DFT results

C12H12N2Te2 in P-1 was studied in r2SCAN0, where its calculated band gap equals 3.00 eV. MgPbS4Sn2 in Cmmm was studied in r²SCAN, where its calculated band gap equals 0.00 eV.